Calculated properties

manganese metasilicate (Pmma), cell parameters taken from CuSiO3 / rVV10 (remark: without LO-TO splitting) / highest phonon wavenumber at q = 0 (without LO–TO splitting) 1016 cm⁻¹
LiHg2TlSe2S2 (C2) / HISS+SOC / calculated minimum direct energy gap 1.268 eV
ordered AlAs0.2Sb0.8 (R3m) / HSEsol / calculated minimum direct energy gap 1.134 eV
Ir2PtRhAl2 (P4mm) / DFT-LDA (remark: doubtful) / density of states within about 0.4 eV of the Fermi energy 0.789 states/eV per atom
La2NiP2 (I4/mmm) / hybrid DFT (HSE06) / calculated bandgap energy 0.0 eV
InGa2P3 (C2/m) / DFT (r2SCAN) / lowest q = 0 optical phonon frequency ν_opt (minus sign if imaginary) 57.76 cm⁻¹ / lattice thermal conductivity at 300 K, averaged over x, y and z 24.00 W/mK / lattice thermal conductivity (κxx + κyy + κzz)/3 at 300 K with one isotope per element 24.32 W/mK
BaCaSr4In2O2 (I4/mmm) / DFT-LDA / volume per atom 26 Å3/atom
Ag2CdSiTe4 (I-42m), cell parameters taken from Ag2ZnSiTe4 / LDA+U / calculated minimum direct energy gap 0.271 eV
Sc3Te2Se (P-3m1), -4.5% [0001] uniaxial strain / vdW-DF3-opt2 / density of states within about 0.2 eV of the Fermi energy 0.698 states/eV per atom / energy relative to the unstrained structure 8.181 meV/atom / σ_uniaxial (tensile > 0) -2.530 GPa
Ti3Ru2Zn (P4/mmm) / DFT (PBEsol) / C44 94.44 GPa / Poisson's ratio (Voigt–Reuss–Hill average) 0.287 / aggregate compressional wave velocity VP 6.256 km s⁻¹ / transverse elastic wave velocity in the polycrystal 3.418 km s⁻¹ / elastic Debye temperature θD 466.7 K
CaHf2Pt2 (I4/mmm) / PET-OMat-S (machine-learned potential) / volume per atom 23 Å3/atom
In2Ga2PAs3 (P3m1), at 4 GPa / hybrid DFT (HSE06) / lowest q = 0 optical phonon frequency ν_opt (minus sign if imaginary) 38.87 cm⁻¹
1T-HfSe2 (P-3m1) / MACE-MPA-0+D3(BJ) (machine-learned potential) / volume per atom 24 Å3/atom
Cd4SSeTe2 (Cm) / r2SCAN+D3(BJ)-ATM / harmonic mean of the directional hole effective masses 0.223 m_e
Ti2W (I4/mmm) / DFT (r2SCAN) (remark: without LO-TO splitting) / highest phonon wavenumber at q = 0 (without LO–TO splitting) 277 cm⁻¹
TlZnRhI6 (P312) / r2SCAN+D3(BJ)-ATM+SOC / calculated bandgap energy 1.0 eV
B4N2PAs (R3m), -0.5% uniaxial strain along [0001] / hybrid DFT (HSE06) / a 2.956 Å / c 28.81 Å / theoretical density 4.046 g/cm3 / mean distance to the closest neighbouring atom 1.703 Å / d_min(As–first shell) 1.898 Å / distance from As to its farthest first-shell neighbor 2.046 Å
CsKAg2Te2 (P-3m1) / SevenNet-0+D3(BJ) (machine-learned potential) / C44 9.36 GPa / Poisson's ratio (Voigt–Reuss–Hill average) 0.284 / aggregate compressional wave velocity VP 2.701 km s⁻¹ / transverse elastic wave velocity in the polycrystal 1.482 km s⁻¹ / elastic Debye temperature θD 152.9 K
RuSF (P3m1) / r2SCAN+rVV10 / density of states within about 0.2 eV of the Fermi energy 0.469 states/eV per atom / average electron speed at the Fermi level 1.468 10⁵ m/s / degree of spin polarisation around EF -48.06 % / highest spin magnetic moment among all atomic sites 0.564 μB
NaBi2TaO6 (R3) / DFT (PBEsol) / formation energy -1.9 eV per atom
ScLaO3 (C2/c) / DFT (PBEsol) / static εr 32 [observed: ScLaO3 (Pnma): static permittivity = 30 (298 K)]
SrLiAs (P-6m2) / MVS / calculated minimum direct energy gap 1.720 eV
Pb3HgTe4 (P4/mmm) / vdW-DF / volume per atom 37 Å3/atom
tin sesquisulfide (C2/m) / DFT-LDA / lowest q = 0 optical phonon frequency ν_opt (minus sign if imaginary) 61.76 cm⁻¹